Ba2ZrS2Te2 (I4/mmm); LDA; average volume per atom 30 Å³ per atom
MoCu2Ag (P4/mmm); PBEsol; average volume per atom 14 Å³ per atom
NiCuTe (No. 216), at 20 GPa; PBEsol; average volume per atom 14 Å³ per atom
HfTa2N (P4/nmm); vdW-DF-cx; average volume per atom 15 Å³ per atom
Hg3BiClI2 (No. 6); HSE06; average volume per atom 39 Å³ per atom
Mo2WTiSi4 (No. 25); r2SCAN; average volume per atom 15 Å³ per atom
NbFe4Pd (No. 216); PBEsol; average volume per atom 12 Å³ per atom
Zr5Ru3 (No. 123), -2.25% uniaxial strain along [110]; r2SCAN; average volume per atom 18 Å³ per atom